Calculated properties

LaFeS3 in Pnma was studied in DFT-PBEsol, where its net magnetic moment equals 0.53 μB per atom.

Within mBEEF, Ta2VO6 in P42/mnm (-1% biaxial strain in the (100) plane) (remark: not the ground state) is found to have a net magnetic moment of 0.33 μB per atom.

Fe3Pb in P63/mmc (on the lattice of Fe3Sn) was studied in MS-PBEl, where its net magnetic moment equals 1.88 μB per atom.

Within BLYP, YCuF6 in R-3m is found to have a net magnetic moment of 0.01 μB per atom.

InZnVF6 in P312 (FM state) was studied in DFT-PBEsol, where its net magnetic moment equals 0.22 μB per atom.

Within DFT-r2SCAN, CaRuPb2O6 in R-3 (R-3 ordered phase, 57% dissimilar pairs) is found to have a net magnetic moment of 0.20 μB per atom.

Within DFT (LDA), Fe5Ge in P-3m1 (on the lattice of Fe5Sn) is found to have a net magnetic moment of 1.79 μB per atom.

MnAl2Ge in Cmcm (↑↓↑↓ spin stacking of (100) planes) was studied in PBEsol+SOC, where its net magnetic moment equals 0.00 μB per atom.

Within DFT-PBEsol, YMnPdGe2 in I-4m2 (in the unit cell of YMnNiGe2) is found to have a net magnetic moment of 0.61 μB per atom.

TiMn2Se6 in P-3m1 (at 4 GPa) was studied in DFT-HSE06, where its net magnetic moment equals 0.68 μB per atom.

NpRu2Si2 in I4/mmm was studied in DFT-PBEsol, where its net magnetic moment equals 0.68 μB per atom.

Hf2Co6B in Fm-3m was studied in DFT-PBEsol, where its net magnetic moment equals 0.21 μB per atom.

V5Ge3 in P63/mcm (-3% (0001) biaxial strain) was studied in DFT-r2SCAN, where its net magnetic moment equals 0.24 μB per atom.

A-type cerium sesquioxide (-4.5% (11-20) biaxial strain) was studied in DFT-r2SCAN, where its net magnetic moment equals 0.40 μB per atom.

Within PBEsol+SOC, Co3Pt2 in P-3m1 (+1.5% (0001) biaxial strain) is found to have a net magnetic moment of 1.09 μB per atom.

Fe3PtPdNi7 in Fmmm (Fmmm ordered phase, 80% dissimilar pairs) was studied in DFT-PBEsol, where its net magnetic moment equals 1.19 μB per atom.

FeCr2Te4 in C2/m was studied in DFT-HSE06, where its net magnetic moment equals 0.94 μB per atom.

Cu2MnHfS4 in I-42m (+2% (010) biaxial strain) was studied in DFT-PBEsol, where its net magnetic moment equals 0.00 μB per atom.

chromium sulfide chloride (CrSCl) in P3m1 (at a pressure of 6 GPa) was studied in rev-vdW-DF2+SOC, where its net magnetic moment equals 1.00 μB per atom.

Within mBEEF, FeZn12 in Im-3 is found to have a net magnetic moment of 0.20 μB per atom.

Fe6Co in R-3m (at 1.5 GPa) was studied in DFT-PBEsol, where its net magnetic moment equals 2.22 μB per atom.

Within DFT (LDA), BaCaRuAlO6 in F-43m (remark: not the ground state) is found to have a net magnetic moment of 0.14 μB per atom.

TiNbCo4Ag2 in P-4m2 was studied in DFT-PBEsol, where its net magnetic moment equals 0.08 μB per atom.

Within SCAN0, GdAsSO2 in Cm is found to have a net magnetic moment of 1.40 μB per atom.